DFT results

Formula  Space group  Case  Theory  Remark  Result
AgAuCu₄  C2/m  -1.5% uniaxial strain along [010], other dimensions held  LDA  -  average DOS within approximately ±0.4 eV of the Fermi level 0.270 states/eV per atom
Pt₆AlIn  P4/mmm  P4/mmm order with 67% unlike pairs  SG4  -  average DOS within approximately ±0.4 eV of the Fermi level 0.626 states/eV per atom; configurational energy (Fm3̄m ordering taken as zero) -12.30 meV atom⁻¹
Hf₄Pd₂AgAu₅  I4mm  I4mm order with 10% unlike pairs  vdW-DF  -  average DOS within approximately ±0.4 eV of the Fermi level 0.368 states/eV per atom
TaNbSSe₃  P3̄m1  at 8 GPa  LDA  -  average DOS within approximately ±0.4 eV of the Fermi level 0.675 states/eV per atom
Nb₂Sn₃Se₁₀  C2/m  on the lattice of Nb2Sn3S10  optB88-vdW  -  average DOS within approximately ±0.4 eV of the Fermi level 0.342 states/eV per atom
SrBeSi  Pnma  -  r2SCAN  -  average DOS within approximately ±0.4 eV of the Fermi level 0.195 states/eV per atom
La₄ZnCd₂HgSi₄  C2  at 3 GPa  PBEsol  -  average DOS within approximately ±0.4 eV of the Fermi level 0.622 states/eV per atom
SiCoGe  Pnma  -  N12  -  average DOS within approximately ±0.4 eV of the Fermi level 0.569 states/eV per atom
V₂Mo₂SeTe₇  P3m1  on the lattice of W2Mo2SeTe7  r²SCAN+rVV10  -  average DOS within approximately ±0.4 eV of the Fermi level 0.227 states/eV per atom; spin polarization near E_F -2.85 %; largest single-site spin moment (m_max) 1.171 μ_B
Ti2TaNbNi2Ga10  I4/mmm  -  PBEsol  -  average DOS within approximately ±0.4 eV of the Fermi level 0.699 states/eV per atom; G_Hill 56.95 GPa; Young's modulus E in the Hill approximation 147.9 GPa; stiffness matrix element C11 230.1 GPa; stiffness matrix element C12 26.13 GPa; stiffness matrix element C13 105.1 GPa
Sr₃In₂O₄Te₂  R3̄m  -  rVV10  -  average DOS within approximately ±0.4 eV of the Fermi level 0.254 states/eV per atom
C₈H₇Cl₄N₂O₂  P2₁/m  at 3 GPa  LDA  -  average DOS within approximately ±0.4 eV of the Fermi level 0.035 states/eV per atom
URuB4  Cmmm  +3% uniaxial strain along [001]  r²SCAN+rVV10  -  average DOS within approximately ±0.4 eV of the Fermi level 0.857 states/eV per atom; E_strain 10.11 meV atom⁻¹; longitudinal stress in uniaxial tension (+) or compression (−) 10.58 GPa
Nb2Pd2GeSi  Pmc21  -  r²SCAN+D3(BJ)-ATM  -  average DOS within approximately ±0.4 eV of the Fermi level 0.535 states/eV per atom
Pb₇Bi₃O₂  I4/mmm  -  LDA  doubtful  average DOS within approximately ±0.4 eV of the Fermi level 0.330 states/eV per atom
SiP2  Pa-3  on the lattice of GeP2  TM  -  average DOS within approximately ±0.4 eV of the Fermi level 0.135 states/eV per atom